argutite (GeO2), Pd incorporated on the Ge sublattice (Pd_{Ge}) | DFT (r2SCAN) | net atomic charge of Pd from Bader analysis, defect charge state 0 1.63 e | net atomic charge of Pd from Bader analysis, defect charge state -1 1.42 e
Al7BN8 (space group Cm), interstitial Pd, an ordered alloy | DFT (r2SCAN) (remark: this charge state isn't settled) | net atomic charge of Pd from Bader analysis, defect charge state -1 -0.35 e